An In atom (bonded to 5 O; 3.21 Å from the defect) at interstitial H (charge -1; as H on metal; nearest metals In at 1.9 Å, Zn at 1.9 Å, Zn at 2.5 Å, In at 3.2 Å and In at 3.3 Å) in a-InGaZnO4 (cooling rate 3 K/ps) was studied in r2SCAN meta-GGA (remark: not checked against measurements; a learned potential made the glass; usually not the lowest form at this charge; includes a lasting rearrangement of the glass; without the cell's charged background, about 0.2 eV higher per unit of positive charge; with the core hole its sign may differ), where its initial-state chemical shift of the In 1s binding energy from its mean in the defect-free film equals 0.06 eV and its ΔE_B(In 1s, initial state) with respect to the same site in the defect-free cell equals 0.03 eV.
An In atom (bonded to 6 O; 2.72 Å from the defect) (the higher in shift of 2 such) at interstitial H (charge +1; as a hydroxyl; nearest metals In at 2.7 Å, In at 2.7 Å, In at 2.7 Å, In at 2.8 Å and In at 2.9 Å) in a-In2O3 was studied in r2SCAN meta-GGA (remark: not checked against measurements; a learned potential made the glass; without the cell's charged background, about 0.2 eV higher per unit of positive charge; with the core hole its sign may differ), where its initial-state chemical shift of the In 1s binding energy from its mean in the defect-free film equals 0.15 eV and its ΔE_B(In 1s, initial state) with respect to the same site in the defect-free cell equals 0.26 eV.
Within r2SCAN meta-GGA, an In atom (bonded to 5 O; 3.15 Å from the defect) at interstitial H (charge -1; as H on metal; nearest metals Ga at 1.5 Å, In at 2.3 Å, In at 2.9 Å, In at 3.1 Å and In at 3.3 Å) in amorphous mixed oxide of indium, gallium and zinc in the atomic proportions 2:1:1 (remark: not checked against measurements; a learned potential made the glass; usually not the lowest form at this charge; includes a lasting rearrangement of the glass; without the cell's charged background, about 0.2 eV higher per unit of positive charge; with the core hole its sign may differ) is found to have an initial-state chemical shift of the In 1s binding energy from its mean in the defect-free film of 0.26 eV and a ΔE_B(In 1s, initial state) with respect to the same site in the defect-free cell of 0.21 eV.
An In atom (bonded to 5 O and 1 H; to 6 O without the defect; 2.37 Å from the defect) at an O vacancy holding one H (charge -1; as H on metal; the missing O was bonded to 3 In and 1 Ga; nearest metals Ga at 1.4 Å, In at 2.0 Å, In at 2.5 Å, In at 3.6 Å and Ga at 3.9 Å) in amorphous mixed oxide of indium, gallium and zinc in the atomic proportions 3:1:1 was studied in r2SCAN meta-GGA (remark: not checked against measurements; a learned potential made the glass; metals trap two of the electrons, and in HSE06 such forms are almost never as stable as charge +1; without the cell's charged background, about 0.2 eV higher per unit of positive charge; with the core hole its sign may differ), where its initial-state chemical shift of the In 1s binding energy from its mean in the defect-free film equals 0.07 eV and its ΔE_B(In 1s, initial state) with respect to the same site in the defect-free cell equals 0.23 eV.
An In atom (bonded to 6 O; 3.61 Å from the defect) at interstitial H (charge -1; as H on metal; nearest metals In at 1.9 Å, In at 2.3 Å, In at 2.7 Å, In at 3.2 Å and Ga at 3.4 Å) in amorphous In-Ga oxide (In:Ga = 1:1) was studied in r2SCAN meta-GGA (remark: not checked against measurements; a learned potential made the glass; usually not the lowest form at this charge; without the cell's charged background, about 0.2 eV higher per unit of positive charge; with the core hole its sign may differ), where its initial-state chemical shift of the In 1s binding energy from its mean in the defect-free film equals 0.03 eV and its ΔE_B(In 1s, initial state) with respect to the same site in the defect-free cell equals -0.15 eV.
An In atom (bonded to 5 O; 2.85 Å from the defect) at interstitial H (charge -1; as a hydroxyl; nearest metals In at 2.5 Å, In at 2.8 Å, In at 2.8 Å, Ga at 2.8 Å and Zn at 2.9 Å) in amorphous mixed oxide of indium, gallium and zinc in the atomic proportions 10:1:1 was studied in r2SCAN meta-GGA (remark: not checked against measurements; a learned potential made the glass; it may ionize in a larger cell; metals trap two of the electrons, and in HSE06 such forms are almost never as stable as charge +1; includes a lasting rearrangement of the glass; without the cell's charged background, about 0.2 eV higher per unit of positive charge; with the core hole its sign may differ), where its initial-state chemical shift of the In 1s binding energy from its mean in the defect-free film equals 0.20 eV and its ΔE_B(In 1s, initial state) with respect to the same site in the defect-free cell equals 0.10 eV.
Within r2SCAN meta-GGA, an In atom (bonded to 5 O; 3.88 Å from the defect) at an O vacancy (charge +2; the missing O was bonded to 1 In and 2 Ga; nearest metals Ga at 1.8 Å, Ga at 2.2 Å, In at 2.7 Å, Ga at 3.5 Å and Ga at 3.5 Å) in a-InGaO (In:Ga = 1:2) (remark: not checked against measurements; a learned potential made the glass; includes a lasting rearrangement of the glass; without the cell's charged background, about 0.2 eV higher per unit of positive charge; with the core hole its sign may differ) is found to have an initial-state chemical shift of the In 1s binding energy from its mean in the defect-free film of -0.24 eV and a ΔE_B(In 1s, initial state) with respect to the same site in the defect-free cell of 0.18 eV.
Within r2SCAN meta-GGA, an In atom (bonded to 5 O; 3.65 Å from the defect) at interstitial H (charge +1; as a hydroxyl; nearest metals In at 2.7 Å, In at 2.7 Å, In at 2.8 Å, In at 3.0 Å and In at 3.1 Å) in amorphous mixed oxide of indium, gallium and zinc in the atomic proportions 4:1:1 (remark: not checked against measurements; a learned potential made the glass; the structure isn't a minimum in HSE06; includes a lasting rearrangement of the glass; without the cell's charged background, about 0.2 eV higher per unit of positive charge; with the core hole its sign may differ) is found to have an initial-state chemical shift of the In 1s binding energy from its mean in the defect-free film of -0.29 eV and a ΔE_B(In 1s, initial state) with respect to the same site in the defect-free cell of -0.15 eV.
An In atom (bonded to 5 O; 3.43 Å from the defect) at an O vacancy (charge 0; the missing O was bonded to 1 In and 2 Zn; nearest metals In at 1.8 Å, Zn at 1.8 Å, Zn at 2.2 Å, Zn at 2.8 Å and In at 3.4 Å) in amorphous mixed oxide of indium, gallium and zinc in the atomic proportions 1:1:2 was studied in r2SCAN meta-GGA (remark: not checked against measurements; a learned potential made the glass; with the core hole its sign may differ), where its initial-state chemical shift of the In 1s binding energy from its mean in the defect-free film equals -0.03 eV and its ΔE_B(In 1s, initial state) with respect to the same site in the defect-free cell equals -0.11 eV.
Within r2SCAN meta-GGA, an In atom (with a share of the trapped electrons; neighbours O at 2.15, 2.18 and 2.18 Å; nearest metal In at 3.07 Å; 2.86 Å from the defect) at interstitial H (charge -1; as a hydroxyl; nearest metals Zn at 2.4 Å, Zn at 2.5 Å, In at 2.5 Å, Zn at 2.5 Å and In at 2.9 Å) in amorphous mixed oxide of indium, gallium and zinc in the atomic proportions 5:1:6 (remark: not checked against measurements; a learned potential made the glass; metals trap two of the electrons, and in HSE06 such forms are almost never as stable as charge +1; includes a lasting rearrangement of the glass; without the cell's charged background, about 0.2 eV higher per unit of positive charge; with the core hole its sign may differ) is found to have an initial-state chemical shift of the In 1s binding energy from its mean in the defect-free film of 0.28 eV and a ΔE_B(In 1s, initial state) with respect to the same site in the defect-free cell of 0.26 eV.
An In atom (bonded to 5 O; 3.86 Å from the defect) at interstitial H (charge +1; as a hydroxyl; nearest metals In at 2.6 Å, In at 2.7 Å, Ga at 2.9 Å, In at 3.0 Å and Ga at 3.1 Å) in amorphous mixed oxide of indium, gallium and zinc in the atomic proportions 3:1:2 was studied in r2SCAN meta-GGA (remark: not checked against measurements; a learned potential made the glass; without the cell's charged background, about 0.2 eV higher per unit of positive charge; with the core hole its sign may differ), where its initial-state chemical shift of the In 1s binding energy from its mean in the defect-free film equals 0.03 eV and its ΔE_B(In 1s, initial state) with respect to the same site in the defect-free cell equals 0.04 eV.